First-principles data

otherwise uncovered (110) surface of AlAs, reaction AsH2C(CH3)3(g) + Cl* → AsHC(CH3)3* + HCl(g) (exchange with a surface group; the molecule's H atom bonds to the surface group's Cl atom, and the rest of the molecule stays on the surface) at a surface Al atom, H* on an As next to the site, 1.36 nm² cell
functional: r2SCAN+rVV10
remark: not checked against measurements; no saddle was found
activation energy from the adsorbed state: 2.50 eV